Simulation summary

La2RhSe (space group R-3m)
functional: DFT (PBEsol)
second-order elastic constant C13: 56.18 GPa
second-order elastic constant C33: 117.5 GPa
second-order elastic constant C44: 34.11 GPa
Drude ħω_p (rms average over x, y and z): 3.729 eV
Drude plasma frequency for light polarized in the basal plane: 3.582 eV
intraband plasma energy for polarisation parallel to the c axis: 4.005 eV

Nb2Pd (space group Fmmm, orthorhombic), biaxially strained by +1% in the (100) plane
functional: DFT-LDA
cell volume per atom: 16.1 Å³ per atom

BeZn2S3 (space group R3m, rhombohedral)
functional: DFT (PBEsol)
hole conductivity effective mass (directional harmonic mean): 0.494 m_e
modulus of rigidity (Hill average): 39.65 GPa
VRH Young's modulus: 102.7 GPa
second-order elastic constant C11: 135.5 GPa
second-order elastic constant C12: 59.13 GPa

CaGe (space group Cmcm)
functional: r2SCAN meta-GGA
softest optical mode frequency at q = 0 (negative if unstable): 90.63 cm⁻¹

TaRuCo (space group P6_3/mmc, hexagonal), external pressure of 3 GPa
functional: DFT-LDA
cell volume per atom: 13.0 Å³ per atom

Pt2NiGa (space group P4/mmm), +4.5% shear strain between [001] and [100]
functional: PBEsol+DMFT
maximum long-time d-shell magnetic moment in the paramagnetic phase: 0.341 μ_B
max. d-shell μ_inst: 1.042 μ_B
quasiparticle mass renormalization: 1.750

HfCuSi2 (space group P4/nmm, tetragonal), biaxially strained by +1.2% in the (001) plane
functional: r²SCAN+SOC
calculated band-gap energy: 0.00 eV

CaAgSeBr (space group R-3m), on the lattice of CaAgSeI
functional: rVV10
softest optical mode frequency at q = 0 (negative if unstable): 29.63 cm⁻¹

CaCN2 (space group R-3m, rhombohedral)
functional: r2SCAN meta-GGA
calculated density: 2.284 g/cm3
average nearest-neighbor distance: 1.539 Å
cell length a: 3.689 Å
c lattice constant: 14.83 Å
average distance d_avg from Ca to the 6 nearest atoms: 2.465 Å
experiment: density = 2.29 g/cm³ (trigonal, 293 K), a = 3.67, c = 14.85 Å (CsCl2I type)

CoSi (space group Pnma, orthorhombic), biaxially strained by +2.4% in the (001) plane
functional: GFN1-xTB (tight binding)
remark: doubtful: it relaxed to a cell whose proportions differ from the given one's by over 8%
total energy per atom referenced to zero strain: 7.201 meV/atom
⟨σ_∥⟩ (tension positive): 3.404 GPa

HfNbC (space group R3m, rhombohedral)
functional: PET-OMAD-S (machine-learned potential)
softest optical mode frequency at q = 0 (negative if unstable): 152.3 cm⁻¹

Sr2Cu (space group I4/mmm), on the lattice of Sr2Au
functional: r2SCAN meta-GGA
average nearest-neighbor distance: 3.290 Å
average Cu-site bond length (8 nearest neighbors): 3.290 Å

Ti8Mg3Cd (space group C2/m, monoclinic)
functional: HSE06 hybrid DFT
remark: doubtful: the average over energy may be far from the value at the Fermi level itself, and can even change the other way
electronic density of states near the Fermi level (within about 0.4 eV): 0.441 states/eV per atom

Cd2AlIn3O8 (space group R-3m, rhombohedral)
functional: r2SCAN meta-GGA
enthalpy of formation: -1.92 eV per atom

CaAuRuSi2 (space group I-4m2, tetragonal)
functional: MACE-MPA-0 (machine-learned potential)
B_0: 113 GPa

AsTe2 (space group C2/m, monoclinic), [001]–[010] shear strain: +4.5%
functional: DFT-LDA
calculated band-gap energy: 0.00 eV

Ca3AlO (space group Pm-3m)
functional: DFT (PBEsol)
electronic density of states near the Fermi level (within about 0.2 eV): 0.732 states/eV per atom
Drude ħω_p (rms average over x, y and z): 3.474 eV
product of resistivity and electron mean free path, averaged over directions: 15.55 10⁻¹⁶ Ω m²

Li2NaZnF6 (space group Fm-3m, cubic)
functional: WC
calculated band-gap energy: 0.00 eV

SiC2N4 (space group Pn-3m, cubic), external pressure of 4 GPa
functional: DFT (PBEsol)
softest optical mode frequency at q = 0 (negative if unstable): -150.7 cm⁻¹
mean electronic dielectric constant ε_∞: 2.624
directionally averaged long-wavelength refractive index: 1.620
birefringence (n_e − n_o): 0.000

Zn2Sc3InO8 (space group R-3m, rhombohedral)
functional: sX-LDA
calculated direct band gap: 4.690 eV

SrBeSi2As4 (space group I-4)
functional: DFT (PBEsol)
remark: doubtful: it relaxed to a cell whose proportions differ from the given one's by over 8%; without LO-TO splitting
highest Γ-point phonon frequency: 400 cm⁻¹

LiCuF2 (space group R-3m)
functional: PBEsol+DMFT
maximum long-time d-shell magnetic moment in the paramagnetic phase: 0.000 μ_B
max. d-shell μ_inst: 0.358 μ_B

SnZn3Se3Te (space group P3m1, trigonal)
functional: r²SCAN+rVV10
electron effective mass: 0.83 m_e

wurtzite CdS (space group P63mc), -2.25% uniaxial strain along [1-100]
functional: r2SCAN meta-GGA
softest optical mode frequency at q = 0 (negative if unstable): 40.78 cm⁻¹